DFT results

Q: What does the study of adsorption in HSE06 (starting from r2SCAN's structures) give for a (1 0 0) slab of Cu$_{2}$HgGeSe$_{2}$S$_{2}$ in C2?
A: The HSE06 adsorption energy of CO is -0.40 eV.

Task: estimate the the study of adsorption in HSE06 (starting from r2SCAN+rVV10's structures) result for a (1 $\bar{1}$ 1) slab of CuC$_{3}$H$_{6}$S$_{3}$I in P$\bar{1}$.
Answer: HSE06 adsorption energy of CO -0.50 eV